DFT results

PbRu2O6 in P-31m, trigonal, neutral V(O), cell size N_atoms = 27 by r²SCAN -> average outward displacement of the defect's nearest neighbors -0.056 Å, largest displacement magnitude among host-lattice atoms 0.202 Å
YPd4Zn8 in C2/m, neutral Zn vacancy (12-fold site), 26-atom cell by r²SCAN -> average outward displacement of the defect's nearest neighbors -0.027 Å, largest displacement magnitude among host-lattice atoms 0.057 Å
Ca5Sn3H in Fmmm, neutral H vacancy, 36-atom cell by r²SCAN -> average outward displacement of the defect's nearest neighbors 0.229 Å, largest displacement magnitude among host-lattice atoms 0.232 Å
TlGaO2 in Ima2, orthorhombic, neutral V(Tl), cell size N_atoms = 32 by r²SCAN -> average outward displacement of the defect's nearest neighbors 0.015 Å, largest displacement magnitude among host-lattice atoms 0.463 Å